First-principles data

r2SCAN with HSE06 band edges predicts that an oxygen vacancy in Ba2DyNbO6 in No. 225 (remark: further charges may be stable; The perfect crystal gains by a distortion that a defect or a carrier set off in another calculation, so it is probably unstable at 0 K, and these numbers are for the undistorted form) has a no. of unpaired electrons for defect charge +2 of 0.00, a no. of unpaired electrons for defect charge +1 of 1 and a no. of unpaired electrons for defect charge 0 of 0.00.
r2SCAN+rVV10 predicts that PdSnS4 in No. 12 has a monolayer electron affinity of 5.56 eV, a geometric thickness of one layer (without vdW radii) of 2.82 Å, a layer-to-layer distance in the crystal of 5.55 Å and a nearest atom-pair distance across the interlayer gap of 3.51 Å.
r2SCAN with HSE06 band edges gives a magnesium antisite on the tin site in chalcopyrite MgSnP2 (in the growth limit that most favours this defect) (remark: further charges may be stable) an energy of defect formation with the Fermi level at the gap centre of 1.67 eV.
r2SCAN gives a neutral gallium vacancy in fluorite-type AuGa2 (under gallium-rich conditions) a defect formation enthalpy ΔH_f of 0.91 eV.
r2SCAN predicts that the (111) surface of Eu2AuGe3 in Fmmm (ending in 2 Ge over 2 Eu) has a mean of the two principal surface stresses (tension positive) of 1.0 N/m.
r2SCAN with HSE06 band edges predicts that fluorine incorporated on the oxygen sublattice in Mg3Al14O24 in No. 8 (Wyck. 2a, frac. coords. 0.27 0 0.63, most defect-favoring growth limit) (remark: further charges may be stable) has an energy of defect formation with the Fermi level at the gap centre of -0.81 eV.
r2SCAN gives a (101)-oriented Hf2Pd surface in No. 139 (outermost layer Hf, subsurface Hf) a vacuum work function of 3.60 eV.
r2SCAN gives a (201)-oriented Ca3Ga4Ge2 surface in No. 12 (outermost layer a half layer of Ca, subsurface Ga) an average surface formation energy of 1.02 J/m^2 and a mean surface stress (f_xx + f_yy)/2 (tension positive) of -0.2 N/m.